Calculated properties

## monoclinic Y₃Cu₄Al₇ intermetallic (C2/m, monoclinic)
r2SCAN meta-GGA results
Y 4d orbital occupancy per atom: 2.3
DOS-weighted average of E − E_F over occupied Y 4d states: -2.23 eV
Cu 3d orbital occupancy per atom: 9.7
DOS-weighted average of E − E_F over occupied Cu 3d states: -3.39 eV
Al 3p orbital occupancy per atom: 2.4
DOS-weighted average of E − E_F over occupied Al 3p states: -2.94 eV

## Y2In2Al (P4/mbm)
r2SCAN meta-GGA results
Y 4d orbital occupancy per atom: 2.0
DOS-weighted average of E − E_F over occupied Y 4d states: -1.74 eV
In 5s orbital occupancy per atom: 1.1
DOS-weighted average of E − E_F over occupied In 5s states: -6.04 eV
In 5p orbital occupancy per atom: 2.3
DOS-weighted average of E − E_F over occupied In 5p states: -2.45 eV

## tetragonal Y₂Ga₈Al intermetallic (P4/mmm, tetragonal)
r2SCAN meta-GGA results
Al 3p orbital occupancy per atom: 2.1
DOS-weighted average of E − E_F over occupied Al 3p states: -5.33 eV

## Ca8RhAu2 (C2/m)
r2SCAN meta-GGA results
Rh 4d orbital occupancy per atom: 9.2
DOS-weighted average of E − E_F over occupied Rh 4d states: -1.96 eV
Au 5d orbital occupancy per atom: 9.9
DOS-weighted average of E − E_F over occupied Au 5d states: -4.81 eV